First-principles data

a free-standing (001) film of 6 cation layers cut from polar orthorhombic (Pca21) Hf0.5Zr0.5O2 (polar axis c, Hf and Zr in alternate planes, with 2 × (O replaced by NH) on each face per 26 Å² cell, faces named by its polarization as cut) was studied in r²SCAN+rVV10 (remark: not checked against measurements; the film left that phase as it relaxed, and what it became depends on the search; sensitive to the arrangement of H; the k-mesh can miss a band edge), where its electron affinity χ of the positively poled surface equals 1.37 eV and its electron affinity (negative polarization face) equals 1.37 eV.

a free-standing (111) slab of polar orthorhombic (Pca21) HfO2 with 5 cation layers (polar axis c, with 4 × (O replaced by 2 F) on each face per 45 Å² cell) was studied in one-shot HSE06 on r²SCAN+rVV10 orbitals and geometries (remark: not checked against measurements; the k-mesh can miss a band edge), where its bulk-referenced electron affinity (negative polarization face) equals 3.61 eV.